First-principles data

orthorhombic Ag₃VF₈ (C222, no. 21), neutral fluorine interstitial (Fᵢ), 36-atom supercell by DFT (PBEsol) → max. displacement of host atoms 2.012 Å
WRh₂Co, (100) film, ~8 Å slab cut parallel to {0001} of the hexagonal parent structure, with Mo occupying the outermost Co sites by HSE06 hybrid DFT (remark: doubtful) → E_vac − EF 5.29 eV
orthorhombic Ni₇PdCu₄Sn₄ (Pmmm, no. 47) by HSE06 hybrid DFT → formation energy -0.14 eV per atom
orthorhombic MgCd₂SSe₂(100) surface (Imm2, no. 44), t_film = 12.6 Å by vdW-DF → calculated direct band gap 1.973 eV
PdCuZn2 (P4/mmm), Ag substituting for Pd, 1 in 8 by DFT-LDA → density of states within about 0.4 eV of the Fermi energy 0.316 states/eV per atom
tetragonal In₂GaAs₂Sb (I-4m2, no. 119) by DFT (PBEsol) (remark: without LO-TO splitting) → highest Γ-point phonon frequency 228 1/cm
CuIn2Se3Cl (Cm), (010) surface, 6.1 Å film by DFT (PBEsol) → surface energy σ 0.45 J/m2
arsenopyrite-type RhP2 (P21/c) by SevenNet-l3i5 (machine-learned potential) → formation energy -0.67 eV per atom
HfGeO4 (I41/a), Ir substituting for Ge, 25% Ir by optB88-vdW → total magnetic moment per cell 1 μ_B, maximum atom-resolved spin moment 0.608 μ_B
Cu3Au-type NbIr₃, lithium-for-niobium substitution (Li_Nb), substituted fraction x = 1/8 by DFT (PBEsol) → density of states within about 0.4 eV of the Fermi energy 0.570 states/eV per atom
K2TiF5 (Immm), (100) surface, 6.0 Å film by DFT (PBEsol) → magnetization M 0.12 μB/atom
cubic SrSc₂O₄ (Fd-3m, no. 227) by HSE06 hybrid DFT → calculated width of the largest electronic gap close to EF 5.312 eV, calculated energy gap between occupied and unoccupied states 5.312 eV
orthorhombic V₂Pt (Fmmm, no. 69) by MEAM (force field) → atomic volume 14.2 Å³/atom
rhombohedral Zr₃NbS₈ (R-3m, no. 166), neutral sulfur-site vacancy (V_S) (next to 1 Nb and 2 Zr), 24-atom supercell by rVV10 (remark: doubtful: the cell, or its vacuum, may be too small for this result) → average outward movement of the atoms coordinating the defect site 0.297 Å, max. displacement of host atoms 0.432 Å
orthorhombic YInO₃(100) surface (Pnma, no. 62), t_film = 8.7 Å by DFT (PBEsol) → IP 5.79 eV
monoclinic CoZnO₂ (Pc, no. 7), neutral zinc-on-cobalt antisite (Zn_Co), 32-atom supercell by PBEsol+DMFT → largest persistent d-electron local moment in the paramagnet 2.849 μ_B, max. instantaneous d moment 2.876 μ_B
trigonal Nb₂MoSe₂Te₄ (P3m1, no. 156), phosphorus-for-selenium substitution (P_Se) (site 1 of 2), substituted fraction x = 1/8 by MS-B86bl (remark: doubtful: the cells may differ in a second way, such as a distortion that only some of them made, so their differences needn't come from the stated change) → density of states within about 0.4 eV of the Fermi energy 0.641 states/eV per atom
CdZn3S4 (Cm), neutral S vacancy (site 1 of 4), 32-atom cell by HSE06 hybrid DFT → average outward movement of the atoms coordinating the defect site -0.152 Å, max. displacement of host atoms 0.766 Å
tetragonal Pb₄GeTe₅(110) surface (I4, no. 79), t_film = 14.2 Å by AM05 → calculated direct band gap 1.209 eV
orthorhombic IrGaGe₂ (Cmcm, no. 63) by r2SCAN+SOC → atomic volume 16.5 Å³/atom
rhombohedral MgNi₂Cu₃(0001) surface (R-3m, no. 166), t_film = 12.5 Å by DFT-LDA → E_vac − EF 4.12 eV
tetragonal ScZrRuAg(110) surface (P4mm, no. 99), t_film = 6.7 Å by vdW-DF3-opt1 (remark: doubtful: it includes the strain energy of another functional's geometry) → surface energy σ 1.61 J/m2
VRh₂, (100) film, around 10 angstroms thick, outermost rhodium swapped out for platinum by HSE06 hybrid DFT (remark: doubtful: this k-mesh is coarse for a metal) → E_vac − EF 4.72 eV
V2Ru3Zn (P4/mmm), Au substituting for Ru (next to 6 Ru and 8 V), 1 in 12 by optPBE-vdW (remark: doubtful: it includes the strain energy of another functional's geometry) → substitutional energy 1.14 eV
orthorhombic CoB (Cmcm, no. 63) by HISS → calculated band gap 0.00 eV; vs experiment: CoB (Pnma): band gap 0 eV (a metal, no gap)
Ga2AlNP2 (I-4m2), (100) surface, 7.3 Å film by HISS → calculated band gap 1.99 eV
monoclinic Sr₄CdCuP₂As₂ (Cm, no. 8) by r2SCAN meta-GGA → atomic volume 27.3 Å³/atom
cubic Ti₆Ru₇Al₁₆ (Fm-3m, no. 225), neutral ruthenium-site vacancy (V_Ru) (site 2 of 2), 29-atom simulation cell, with respect to the elemental phases by HSE06 hybrid DFT (remark: doubtful: it includes the strain energy of another functional's geometry) → defect formation energy 2.13 eV
cubic AgCr₄AlS₈ (F-43m, no. 216), neutral chromium-site vacancy (V_Cr), 28-atom supercell by r2SCAN meta-GGA (remark: not the ground state) → calculated width of the largest electronic gap close to EF 0.368 eV, calculated energy gap between occupied and unoccupied states 0.182 eV
CaTi2Ir2 (I4/mmm), (100) surface, 8.4 Å film by r2SCAN meta-GGA → density of states within about 0.2 eV of the Fermi energy 0.957 states/eV per atom
triclinic ReSeTe (P-1, no. 2) by MACE-MPA-0+D3(BJ) (machine-learned potential) → bulk modulus B 73 GPa
monoclinic La₃Pt₄ZnCd₃ (Cm, no. 8) by r2SCAN meta-GGA → formation energy -0.89 eV per atom